With HSE, we obtain for the (110) surface of Hf2AgCu (P4mm) (11.7 Å film) a theoretical band gap of 0.00 eV.

With HSE12, we obtain for the (100) SrIrBN surface (P4/nmm) (5.6-Å-thick slab) a theoretical band gap of 0.00 eV.

Calculations on GaAl4N5 (Immm) with HISS yield a theoretical band gap of 5.36 eV.

With TASK, we obtain for the (10-10) surface of BaCu2In (P63/mmc) (3.9 Å film) a theoretical band gap of 0.00 eV.